the reaction Si2H6* → 2 SiH3* on Si-terminated tetragonal WSi2(112) precovered with 12.9 O per nm² (1.24 nm² cell) was studied in rev-vdW-DF2 (remark: not checked against measurements; the surface itself rearranges; may include a further rebuilding of the surface), where its reaction energy E_rxn, non-interacting separate adsorbates equals 0.08 eV.
Within r²SCAN+rVV10, a surface O atom (bonded to 2 Ti, and to Zr of the adsorbate; 1.2 Å below the adsorbate-free surface's top heavy atom; one of 2 alike) beside intact adsorbed ZrCl4 on hydroxylated anatase TiO2(001), with 4.7 terminal OH per nm² (coverage 0.78 per nm²) (remark: the real surface's full reconstruction is left out) is found to have a smallest bonded O–Ti distance of 1.88 Å, a d_max(O–Ti) of 2.06 Å and an O–Zr bond length to the adsorbate of 2.17 Å.